Formula	Space group	System	Theory	Remark	Substitution energy E_sub [eV]
hexagonal GdInO3	-	substitutional Zn impurity at the In site (Zn_In), 1 in 6	r²SCAN	-	2.34
monoclinic ordered ZnSnP1.5Sb0.5	C2	substitutional Si impurity at the Sb site (Si_Sb), 1 in 4	PBEsol	-	0.76
D88 Zr5Si3	-	substitutional Fe impurity at the Si site (Fe_Si), 1 in 12	r²SCAN+rVV10	doubtful: it includes the strain energy of another functional's geometry	3.01
orthorhombic BaYAgTe3	Cmcm	substitutional Sr impurity at the Ba site (Sr_Ba), 1 in 6	rSCAN	doubtful: it includes the strain energy of another functional's geometry	0.46